Pd5Ni2Cu3B2 (F-43m) by PBE => lattice constant a 10.56 Å
ordered InSe0.5S0.5 (R3m), +0.75% biaxial strain in the (0001) plane by SCAN => computed band gap 0.61 eV
LiInTe2 (R3m) by r2SCAN => volume 33.1 Å³/atom
β-quartz silicon(IV) oxide, +1.5% uniaxial strain along [1-100], other dimensions held by PBE => energy relative to the unstrained cell 1.832 meV/atom, uniaxial stress, positive in tension 2.934 GPa
BaSrTi2O6 (R3m), -1% biaxial strain in the (0001) plane by rigid-ion Morse (force field) (remark: doubtful) => volume 12.3 Å³/atom
Co5Ag6Ir (P3m1) by PBE => net moment 0.74 μB/atom
LiZnP (lithium zinc phosphide) (F-43m), +0.75% uniaxial strain along [110] by PBEsol => computed smallest direct gap 1.597 eV
SrTiB4C4 (P4/m) by PBEsol => volume 9.7 Å³/atom